We ran r2SCAN+rVV10 on (1,3-cyclohexadiene)(p-cymene)ruthenium adsorbed on a full inhibitor layer of acetic acid (bound by AcOH + OH* → C2H3O2* + H2O; 3.4 per nm²), less one molecule per cell, on amorphous SiO2 with 4.1 OH/nm² (1.45 nm² of surface per supercell) (remark: not checked against measurements; one patch of a glass that a learned potential made; the slab has a lower form) and found that its E_ads of the molecule (negative = bound) is -0.93 eV.

When an O atom (neighbours Zn at 1.85 Å (which has 4 O), Ga at 2.05 Å (6 O), In at 2.07 Å (6 O), Zn at 2.10 Å (6 O); H at 2.22 Å; 2.22 Å from the defect) at interstitial H (charge -1; as H on metal; nearest metals Ga at 1.5 Å, Zn at 2.5 Å, In at 2.6 Å, Zn at 2.9 Å and In at 3.3 Å) in amorphous InGaZnO4 (cooled at 270 K/ps) is calculated with HSE06 ΔSCF on r2SCAN geometries (remark: not checked against measurements; a learned potential made the glass; usually not the lowest form at this charge; without the cell's charged background, about 0.2 eV higher per unit of positive charge), the XPS chemical shift ΔE_b of the O 1s level relative to its mean in the defect-free film is -0.56 eV.